Calculated properties

| compound | symmetry | functional | result |
|---|---|---|---|
| NiMo₅V₆ | Immm | DFT (r2SCAN) | electric field gradient (EFG) Vzz at nickel nuclei -0.84 ×10²¹ V/m²; nickel electric field gradient (EFG) asymmetry parameter 0.83; Ni NQCC (absolute value) 3.29 MHz; highest-frequency Ni NQR line 1.82 MHz |
| KAgZnBr4 | P21/m | r2SCAN+rVV10 shifted to the HSE06 gap | index of refraction along b at a wavelength of 589 nm 1.88; index of refraction at 52° to the a-axis for a wavelength of 589 nm 1.89; principal refractive index at 589 nm (axis inclined 36° to c) 1.92 |